Computed values

| Crystal | Symmetry | System | measured | Method | Electron affinity [eV] |
|---|---|---|---|---|---|
| C4H8Li2O8 (012) | No. 2 | CHO2-terminated, with LiC2H3O beneath, from the bulk band edges | - | r2SCAN+rVV10 | 2.1 |
| Y3BiO7 | P-1 | (102) surface, ending in 3 O over 3 O and O, from the bulk band edges | - | DFT (r2SCAN) | 4.6 |
| Sr5As4 (100) | No. 64 | As-terminated, with 2 Sr beneath, from the bulk band edges | - | hybrid DFT (HSE06) | 3.7 |
| Cs2Li2GeO4 (101) | No. 2 | Li-terminated, with 2 Cs beneath, from the bulk band edges | - | hybrid DFT (HSE06) | -0.8 |
| AgInP2O7 (100) | No. 14 | O-terminated, with O and P beneath, from the bulk band edges | - | hybrid DFT (HSE06) | 3.9 |
| rhombohedral B4C (0001) | No. 166 | terminated by 3 B, with C beneath, from the bulk band edges | - | DFT (r2SCAN) | 3.8 |
| NaSr3SbO6 (10-11) | No. 167 | terminated by half a plane of NaSr, with O beneath, from the bulk band edges | - | hybrid DFT (HSE06) | 0.5 |
| β-HfMo2O8 (11-1) | - | terminated by 2 O, with O beneath, from the bulk band edges | - | hybrid DFT (HSE06) | 5.0 |
| Hf3Ni4Sb4 (101) | No. 121 | Ni-terminated, with HfSb and Ni beneath, from the bulk band edges | - | hybrid DFT (HSE06) | 3.7 |
| La11Mn3C18 (11-20) | No. 148 | terminated by half a plane of La, with 3 C beneath, from the bulk band edges | - | DFT (r2SCAN) | 1.9 |
| Hf3ZrO8 | P-1 | (10-2) surface, ending in 4 O over 2 O, from the bulk band edges | - | hybrid DFT (HSE06) | 1.4 |
| Y2ScCrS6 (10-1) | No. 14 | S-terminated, with S and S beneath, from the bulk band edges | - | hybrid DFT (HSE06) | 4.1 |
| Mg3Sb2 (0001) | No. 164 | Mg-terminated, with Sb beneath, from the bulk band edges | Mg3Sb2 (P-3m1): electron affinity = 3 eV | r2SCAN+rVV10 | 3.0 |
| Sn2SiS4 (110) | No. 14 | Sn-terminated, with S beneath, from the bulk band edges | - | r2SCAN+rVV10 | 3.4 |
| SrZnPdF6 (0001) | No. 149 | terminated by half a plane of ZnPd, with 3 F beneath, from the bulk band edges | - | hybrid DFT (HSE06) | 3.8 |
| chalcopyrite-type ZnGeP2 (110) | - | ZnGeP2-terminated, with ZnGeP2 beneath, from the bulk band edges | ZnGeP2 (I-42d): electron affinity = 3.58 eV | hybrid DFT (HSE06) | 3.8 |
| Sr6BiAl(BO3)6 (3-2-12) | No. 148 | terminated by half a plane of O, with O, half a plane of O and O beneath, from the bulk band edges | - | DFT (r2SCAN) | 1.2 |
| monoclinic WO3 (010) | No. 14 | terminated by half a plane of O, with half a plane of O and W2O3 beneath, from the bulk band edges | WO3 (P21/c): electron affinity = 6.4 eV | hybrid DFT (HSE06) | 6.1 |
| Sn2GeF8 (20-1) | No. 12 | F-terminated, with F and 2 F beneath, from the bulk band edges | - | r2SCAN+rVV10 | 3.4 |
| NaEu(C2O4)(SO3)·3H2O | P-1 | (001) surface, ending in C over OH, from the bulk band edges | - | r2SCAN+rVV10 | 3.9 |
| CaSb2F8 (001) | No. 12 | Sb-terminated, with F beneath, from the bulk band edges | - | r2SCAN+rVV10 | 2.0 |
| K2NaGaP2 (011) | No. 72 | P-terminated, with K beneath, from the bulk band edges | - | r2SCAN+rVV10 | 2.1 |
| Ba2Zn2B6O13 (001) | No. 2 | O-terminated, with Zn beneath, from the bulk band edges | - | DFT (r2SCAN) | 2.2 |
| In3SbS6 (001) | No. 11 | S-terminated, with In, S and In beneath, from the bulk band edges | - | r2SCAN+rVV10 | 4.7 |
| chalcopyrite AgGaSe2 (102) | - | Se-terminated, with Ag2Ga2Se2 beneath, from the bulk band edges | - | DFT (r2SCAN) | 4.8 |
| MgHg2Se3 (010) | No. 44 | HgSe-terminated, with MgSe beneath, from the bulk band edges | - | hybrid DFT (HSE06) | 5.4 |
| Al2SbAs (101) | No. 122 | terminated by half a plane of Al, with Sb beneath, from the bulk band edges | - | hybrid DFT (HSE06) | 3.4 |
| Ca4(CN2)N2 (001) | No. 62 | Ca-terminated, with N beneath, from the bulk band edges | - | DFT (r2SCAN) | -0.1 |
| AgZn2GaSe4 | I-42m | (110) surface, ending in AgGaSe2 over Se, from the bulk band edges | - | DFT (r2SCAN) | 4.5 |
| low-temperature GeS2 (100) | No. 43 | terminated by half a plane of Ge, with S beneath, from the bulk band edges | - | hybrid DFT (HSE06) | 3.7 |
| SnGeTe2 (001) | No. 62 | Sn-terminated, with Te beneath, from the bulk band edges | - | hybrid DFT (HSE06) | 4.0 |
| Ba2Cu2CoO2S2 | I4/mmm | (101) surface, ending in half a plane of O over Ba, from the bulk band edges | - | hybrid DFT (HSE06) | 1.4 |